First-principles data

Within r²SCAN, rhombohedral MoNi2Si3 (space group No. 160) is found to have an a of 3.743 Å, a c-axis lattice parameter of 20.20 Å, a ρ_calc of 6.050 g/cm3, a ⟨dNN⟩ of 2.320 Å and a mean Ni–neighbor distance (8 nearest neighbors) of 2.377 Å.

TaVSi2As2 (space group P4mm) was studied in r²SCAN, where its a equals 3.447 Å, its c-axis lattice parameter equals 7.662 Å, its ρ_calc equals 7.985 g/cm3, its ⟨dNN⟩ equals 2.560 Å and its mean As–neighbor distance (9 nearest neighbors) equals 2.809 Å.

Within r²SCAN, hexagonal GeSnSr2Zn2 (space group No. 187) is found to have an a of 4.478 Å, a c-axis lattice parameter of 9.125 Å, a ρ_calc of 5.211 g/cm3, a ⟨dNN⟩ of 2.856 Å and a separation of the closest pair of atoms of 2.586 Å.

orthorhombic Cd4SSe3 (space group No. 38) was studied in r²SCAN, where its a equals 4.292 Å, its lattice parameter b equals 8.585 Å and its c-axis lattice parameter equals 12.13 Å.